DFT (r2SCAN) gives Pca2₁ ZrO₂ with 12.5% Ta on cation sites and 6.25% N on anion sites (zero external stress, single Zr₂₈Ta₄O₆₀N₄ SQS cell, concerted ferroelectric switching by O migration across the cation layers via Pbcm) (remark: the same calculation in r2SCAN+rVV10 missed its lab check; real films switch at far lower fields) an Ec,int from the path's maximum slope, forward direction of 14.6 MV/cm and an Ec (intrinsic, max. path slope, backward) of 13.6 MV/cm.
DFT (r2SCAN) predicts that w-GaN:Dy with Dy at 8.33% of cation sites (unstressed, one Ga₄₄Dy₄N₄₈ SQS, uniform polarity inversion across the flat-layer hexagonal state) (remark: the same calculation in r2SCAN+rVV10 missed its lab check; real films switch at far lower fields) has an Ec,int from the path's maximum slope, forward direction of 35.3 MV/cm and an Ec (intrinsic, max. path slope, backward) of 35.2 MV/cm.
DFT (r2SCAN) predicts that vacancy-compensated Fe-doped Pca2₁ Hf₀.₅Zr₀.₅O₂, Fe on 6.25% of cation sites and vacancies on 1.56% of O sites (no applied stress, Hf₁₅Zr₁₅Fe₂O₆₃ quasirandom supercell (one configuration), homogeneous reversal via polar-spacer layer interchange) (remark: the same calculation in r2SCAN+rVV10 missed its lab check; another path to the same state is lower; real films switch at far lower fields) has an Ec,int from the path's maximum slope, forward direction of 12.3 MV/cm and an Ec (intrinsic, max. path slope, backward) of 10.1 MV/cm.
DFT (r2SCAN) predicts that calcium- and hafnium-codoped wurtzite Al₀.₇₅Sc₀.₂₅N, with 2.08% and 2.08% of cation sites occupied, respectively (unstressed, one Al₃₄Sc₁₂HfCaN₄₈ SQS, uniform polarity inversion across the flat-layer hexagonal state) (remark: the same calculation in r2SCAN+rVV10 missed its lab check; real films switch at far lower fields) has an Ec,int from the path's maximum slope, forward direction of 18.1 MV/cm and an Ec (intrinsic, max. path slope, backward) of 17.0 MV/cm.
DFT-PBEsol gives Be,O-codoped wurtzite AlN with 4.17% of the cation sites occupied by Be and 4.17% of the anion sites by O (unstressed, one Al₄₆Be₂N₄₆O₂ SQS, uniform polarity inversion across the flat-layer hexagonal state) (remark: the same calculation in r2SCAN+rVV10 missed its lab check; real films switch at far lower fields) an Ec,int from the path's maximum slope, forward direction of 27.2 MV/cm and an Ec (intrinsic, max. path slope, backward) of 27.5 MV/cm.
r2SCAN+rVV10 predicts that polar o-ZrO₂ with 18.8% of the cations replaced by Ce (fully relaxed, one Zr₂₆Ce₆O₆₄ SQS, uniform switching through the tetragonal P4_2/nmc structure) (remark: this method missed its lab check; real films switch at far lower fields) has an Ec,int from the path's maximum slope, forward direction of 4.9 MV/cm and an Ec (intrinsic, max. path slope, backward) of 5.0 MV/cm.
DFT (r2SCAN) gives orthorhombic (oIII, Pca2_1) HfO₂ with 1.56% of its oxygen sites left vacant without charge compensation ((111) film at 0% biaxial strain, Hf32O63 cell, uniform polarization reversal with the polar and spacer layers swapping roles) (remark: the same calculation in r2SCAN+rVV10 missed its lab check; another path to the same state is lower; real films switch at far lower fields) an Ec,int from the path's maximum slope, forward direction of 14.8 MV/cm and an Ec (intrinsic, max. path slope, backward) of 13.5 MV/cm.
DFT-PBEsol gives vacancy-compensated Ca-doped Pca2₁ Hf₀.₅Zr₀.₅O₂, Ca on 3.12% of cation sites and vacancies on 1.56% of O sites ((001) epitaxial film, biaxial strain of -2%, alloy modelled by one Zr₁₆Hf₁₅CaO₆₃ SQS, spatially uniform switching via a tetragonal structure) (remark: the same calculation in r2SCAN+rVV10 missed its lab check; real films switch at far lower fields) an Ec,int from the path's maximum slope, forward direction of 10.0 MV/cm and an Ec (intrinsic, max. path slope, backward) of 8.0 MV/cm.